DFT results

With r2SCAN, we obtain for the (C(O)–C(O)) defect complex in baddeleyite-type HfO2 (charge -2, at a 4-fold site of O and a 3-fold site of O, C1 symmetry, atom: the other of the defect's two C, with 1 C and 4 Hf as neighbours) an ωE (stiffest axis, all other atoms clamped) of 835 cm⁻¹, a middle principal Einstein frequency of the atom with the rest of the lattice held fixed of 742 cm⁻¹ and an Einstein wavenumber along the softest principal axis (all other atoms fixed) of 413 cm⁻¹.
Calculations on the (C(Si)–H(i)) defect complex in 4H-SiC (4H polytype, charge 0, Cs symmetry, atom: the defect's C, with 3 C and 1 H as neighbours) with r2SCAN yield an ωE (stiffest axis, all other atoms clamped) of 773 cm⁻¹, a middle principal Einstein frequency of the atom with the rest of the lattice held fixed of 768 cm⁻¹ and an Einstein wavenumber along the softest principal axis (all other atoms fixed) of 507 cm⁻¹.
With r2SCAN, we obtain for the (S(Si)–O(i)) defect complex in c-Si (charge 0, Cs symmetry, atom: the defect's S, with 3 Si and 1 O as neighbours) an ωE (stiffest axis, all other atoms clamped) of 360 cm⁻¹, a middle principal Einstein frequency of the atom with the rest of the lattice held fixed of 236 cm⁻¹ and an Einstein wavenumber along the softest principal axis (all other atoms fixed) of 208 cm⁻¹.
Calculations on Ti on Si's site next to interstitial H in β-Si3N4 (space group P63/m) (charge +1, C1 symmetry, atom: the defect's H, with 1 N and 1 Ti as neighbours) with r2SCAN yield an ωE (stiffest axis, all other atoms clamped) of 2430 cm⁻¹, a middle principal Einstein frequency of the atom with the rest of the lattice held fixed of 1352 cm⁻¹ and an Einstein wavenumber along the softest principal axis (all other atoms fixed) of 1186 cm⁻¹.
With r2SCAN, we obtain for C on O's site next to interstitial F in α-quartz SiO2 (space group P3221) (charge +1, C1 symmetry, atom: the defect's F, with 1 C as neighbours) an ωE (stiffest axis, all other atoms clamped) of 873 cm⁻¹, a middle principal Einstein frequency of the atom with the rest of the lattice held fixed of 291 cm⁻¹ and an Einstein wavenumber along the softest principal axis (all other atoms fixed) of 184 cm⁻¹.